DFT results

At the PBEsol ΔSCF on r2SCAN+rVV10 geometries level, a P atom (bonded to 3 Cl, and to Rh of the surface) of intact adsorbed PCl3 on clean Rh(111) (coverage 1.01 per nm²) (remark: its lab check passed, but had no case like this; at best metastable, as a reacted form is lower) shows a P 2p3/2 core-level binding energy relative to E_F (calibrated against one experimental peak) of 131.87 eV.